DFT results

Compound	Case	Functional	Remark	Result
a free-standing (100) film of 6 cation layers cut from monoclinic (P21/c) ZrO2	at +3% biaxial strain, bare	r²SCAN+rVV10	not checked against measurements	average bond length in cation layer 1 from the surface (averaged over both surfaces) 2.086 Å; average bond length in cation layer 2 from the surface (averaged over both surfaces) 2.154 Å; average bond length in cation layer 3 from the surface (averaged over both surfaces) 2.159 Å
freestanding HfO<sub>2</sub> membrane with (011) faces and 8 cation layers, derived from the monoclinic P21/c polymorph	3 H<sub>2</sub>O adsorbed on each surface per 37 Å² cell	r²SCAN+rVV10	not checked against measurements	average bond length in cation layer 1 from the surface (averaged over both surfaces) 2.123 Å; average bond length in cation layer 2 from the surface (averaged over both surfaces) 2.113 Å; average bond length in cation layer 3 from the surface (averaged over both surfaces) 2.121 Å; average bond length in cation layer 4 from the surface (averaged over both surfaces) 2.120 Å
substrate-free Hf<sub>0.5</sub>Zr<sub>0.5</sub>O<sub>2</sub> film with a thickness of 8 cation layers, cut parallel to the (101) plane of the polar Pca21 crystal	c-axis polarization, alternating hafnium and zirconium planes, uptake of 1 H<sub>2</sub>O per face, negative face gaining 1 H⁺ from the positive face, both per 37 Å² cell	r²SCAN+rVV10	not checked against measurements	avg. bond length (cation layer no. 1 from the +P surface) 2.075 Å; avg. bond length (cation layer no. 2 from the +P surface) 2.169 Å; avg. bond length (cation layer no. 3 from the +P surface) 2.152 Å; avg. bond length (cation layer no. 4 from the +P surface) 2.142 Å; avg. bond length (cation layer no. 5 from the +P surface) 2.141 Å; avg. bond length (cation layer no. 6 from the +P surface) 2.139 Å
free-standing (0001) film of 4 cation layers cut from layered hexagonal (P63/mmc) AlN	indices defined for lattice constants 3.3, 3.3, 4.1 Å, nothing adsorbed	r²SCAN+rVV10	not checked against measurements	average bond length in cation layer 1 from the surface (averaged over both surfaces) 1.922 Å; average bond length in cation layer 2 from the surface (averaged over both surfaces) 1.945 Å
unsupported ultrathin film of rutile-phase TiO<sub>2</sub> (P42/mnm) consisting of 10 cation planes parallel to (100)	pristine surface	r²SCAN+rVV10	not checked against measurements	average bond length in cation layer 1 from the surface with the higher vacuum level 1.883 Å; average bond length in cation layer 2 from the surface with the higher vacuum level 1.939 Å; average bond length in cation layer 3 from the surface with the higher vacuum level 1.951 Å; average bond length in cation layer 4 from the surface with the higher vacuum level 1.952 Å; average bond length in cation layer 5 from the surface with the higher vacuum level 1.953 Å; average bond length in cation layer 6 from the surface with the higher vacuum level 1.953 Å